r²SCAN predicts that a (10$\bar{1}$0) slab of Sc$_2$TiZn$_6$ (#191) (film thickness 6.4 Å) has a surface energy γ of 1.62 J m-2.

vdW-DF3-opt2 gives a (010) slab of KNa$_2$P (#59) (film thickness 9.6 Å) (remark: doubtful: it includes the strain energy of another functional's geometry) a surface energy γ of 0.37 J m-2.

EAM (force field) predicts that the (100) surface of Ta4Mo (I4/m) (14.6 Å film) has a surface energy γ of 2.39 J m-2.

PBEsol+D3 predicts that a (100) slab of RbLiBr$_2$ (#71) (film thickness 8.5 Å) (remark: doubtful: it includes the strain energy of another functional's geometry) has a surface energy γ of 0.33 J m-2.

r²SCAN gives a (100)-oriented tetragonal ErFe2B2 surface (I4/mmm) (film 3.6 angstroms in thickness) (remark: doubtful: the cell isn't fully relaxed) a surface energy γ of 2.02 J m-2.

BEEF-vdW predicts that a (100) slab of KNa$_2$VSe$_4$ (#121) (film thickness 3.7 Å) (remark: doubtful: it includes the strain energy of another functional's geometry) has a surface energy γ of 0.27 J m-2.

GGA-PBEsol predicts that a (101) slab of La$_6$Sn$_3$O$_2$ (#139) (film thickness 9.5 Å) has a surface energy γ of 0.81 J m-2.

HISS gives a (101) slab of Y$_2$ScCu$_3$ (#123) (film thickness 12.7 Å) (remark: doubtful: it includes the strain energy of another functional's geometry) a surface energy γ of 1.48 J m-2.

r²SCAN predicts that a (100) slab of HfTi$_4$MoN$_6$ (#12) (film thickness 9.1 Å) has a surface energy γ of 2.62 J m-2.

mBEEF predicts that a (110) slab of Sc$_2$ZnAl (#123) (film thickness 4.7 Å) (remark: doubtful: it includes the strain energy of another functional's geometry) has a surface energy γ of 1.36 J m-2.

r²SCAN gives the (001) surface of Y2Te3 (Fddd) (19.3 Å film) a surface energy γ of 0.41 J m-2.

r²SCAN gives a (010) slab of iridium diphosphide (#14) (film thickness 8.7 Å) a surface energy γ of 1.88 J m-2.

HSE06 predicts that a (11$\bar{2}$0) slab of Zr$_3$VIn$_2$C$_2$ (#156) (film thickness 4.9 Å) (remark: doubtful: it includes the strain energy of another functional's geometry) has a surface energy γ of 1.98 J m-2.

r2SCAN+D3(BJ) predicts that a (100) slab of Au$_4$In (#87) (film thickness 6.6 Å) has a surface energy γ of 1.22 J m-2.

r2SCAN+SOC gives a (001) slab of K$_2$TeBr$_4$I$_2$ (#12) (film thickness 19.3 Å) (remark: doubtful: it includes the strain energy of another functional's geometry) a surface energy γ of 0.06 J m-2.

r²SCAN gives a (110) slab of MgMo$_4$Ir$_5$ (#123) (film thickness 3.9 Å) a surface energy γ of 2.96 J m-2.

PET-OMat-S (machine-learned potential) gives a (110) slab of Hf$_2$FeCu (#123) (film thickness 6.6 Å) a surface energy γ of 1.62 J m-2.

GGA-PBEsol gives a (11$\bar{2}$0) slab of SrYPt$_2$P$_2$ (#164) (film thickness 6.1 Å) a surface energy γ of 1.39 J m-2.

HSE03 predicts that a (100) slab of RuCo$_2$CuAl$_4$ (#139) (film thickness 9.8 Å) (remark: doubtful: it includes the strain energy of another functional's geometry) has a surface energy γ of 1.62 J m-2.

HSE06 gives the (110) surface of Zr3GaN (Cmcm) (6.4 Å film) (remark: doubtful: it includes the strain energy of another functional's geometry) a surface energy γ of 2.20 J m-2.

PET-OMat-S (machine-learned potential) predicts that a (101)-oriented tetragonal TbTi2Ga4 surface (I4/mmm) (film 4.2 angstroms in thickness) has a surface energy γ of 1.26 J m-2.

SOGGA predicts that a (110) slab of Ti$_3$Fe$_4$Ga (#123) (film thickness 4.1 Å) (remark: doubtful: it includes the strain energy of another functional's geometry) has a surface energy γ of 2.45 J m-2.

GGA-PBEsol predicts that a (11$\bar{2}$0) slab of Ru$_5$Ni$_3$ (#187) (film thickness 4.0 Å) has a surface energy γ of 3.19 J m-2.

r²SCAN predicts that a (010) slab of La$_4$Bi$_2$AsN$_2$ (#12) (film thickness 8.3 Å) has a surface energy γ of 0.77 J m-2.

r²SCAN predicts that a (110) slab of TiTa$_2$Nb$_2$ (#12) (film thickness 4.3 Å) has a surface energy γ of 2.54 J m-2.

MACE-MPA-0+D3(BJ) (machine-learned potential) gives a (10$\bar{1}$1) slab of rhombohedral holmium oxyfluoride (film thickness 6.4 Å) a surface energy γ of 0.98 J m-2.

r²SCAN predicts that the (101) surface of SrSc4Zn5 (P4/mmm) (10.0 Å film) has a surface energy γ of 1.38 J m-2.

GGA-PBEsol predicts that a (100) slab of BaAuAgGe$_2$ (#119) (film thickness 9.1 Å) has a surface energy γ of 0.84 J m-2.

PET-MAD-S 1.6 (machine-learned potential) predicts that a (11$\bar{2}$0) slab of Hf$_3$N (#182) (film thickness 8.3 Å) has a surface energy γ of 2.82 J m-2.

GGA-PBEsol gives a (110) slab of potassium fluoride (#221) (film thickness 13.5 Å) a surface energy γ of 0.32 J m-2.

HSE06 predicts that a (001) slab of Sc$_6$FeZn$_5$ (#71) (film thickness 20.6 Å) (remark: doubtful: it includes the strain energy of another functional's geometry) has a surface energy γ of 1.42 J m-2.

GGA-PBEsol gives a (10$\bar{1}$0) slab of Ba$_7$Sr$_4$Ca (#164) (film thickness 5.8 Å) a surface energy γ of 0.45 J m-2.